Computed values

Mg₄CuGa (C2/c) by r2SCAN → lattice constant a 7.957 Å, lattice constant b 12.24 Å, lattice constant c 5.094 Å
Cd3SnTe4 (I-42m) by HSE06 → theoretical widest gap near the Fermi level 1.233 eV, theoretical gap between filled and empty levels 1.233 eV
Mn₅FePt₂Ni₈ (P1̄) by PBEsol → density of states within about 0.4 eV of the Fermi level 1.211 states/eV per atom, spin polarisation near the Fermi level 13.26 %, largest spin moment on one atom 3.245 μB, energy of mixing from Fe3PtNi4 and Mn3PtNi4 in the C2/m structure 5.714 meV/atom
WMo₃S₂Te₆ (Pm), neutral vacant Mo site (Va_Mo) (site 1 of 3), 24-atom supercell, elemental reference states by rVV10 → defect formation energy 1.89 eV
Hg₂Zn₃S₂Te₃ (Imm2) by r2SCAN → energy of formation -0.46 eV/atom
Mg₂TeO₅ (C2/c), Sb-on-Mg substitution (Sb_Mg), 1 out of 12 by DD-RSH-CAM → theoretical gap between filled and empty levels 3.135 eV, net spin moment of the cell 1 μB, largest spin moment on one atom 0.229 μB
Ta₄Pt₅Zn (101) surface (P4/mmm), 8.3 Å slab by HSE06 → density of states within about 0.2 eV of the Fermi level 0.455 states/eV per atom
Ti₂CoIrGe₂ (Pmc2₁) by PET-OMat-S (machine-learned potential) → transverse speed of sound in a polycrystal 2.731 km/s, elastic Debye temperature 371.9 K
RbSc₅Te₇Se (Cm) by r2SCAN → volume 31.4 Å³/atom
Sr₅Al₅Sn (P6̄m2) by SCAN+rVV10 (remark: doubtful) → density of states within about 0.4 eV of the Fermi level 0.365 states/eV per atom
Ni₅AlAs (P4/mmm) by r2SCAN → lattice constant a 3.615 Å, lattice constant c 6.343 Å, density 7.918 g/cm³, mean distance to the nearest neighbour 2.370 Å, mean distance from Al to its 12 nearest neighbours 2.514 Å
BaMnP₂S₈ (P3̄) by LDA → mean electron mass 0.57 m_e
Na2TiO3 (C2/c), (001) surface, 10.0 Å film by PBEsol → electron affinity 1.69 eV
TiSi2-type RuAl₂, Tc-on-Ru substitution (Tc_Ru), 1 out of 8 by mBEEF (remark: doubtful: it includes the strain energy of another functional's geometry) → substitution energy 0.99 eV
BaCuSn (P6₃/mmc), neutral Sn interstitial (Snᵢ), 24 atoms per supercell by optPBE-vdW (remark: doubtful: a label or description may not fit the structure that was computed) → density of states within about 0.4 eV of the Fermi level 0.571 states/eV per atom
WMoSTe3 (Pm), neutral S vacancy (next to 2 Mo and 1 W), 24-atom cell, from the pure elements by rVV10 → defect formation energy 3.62 eV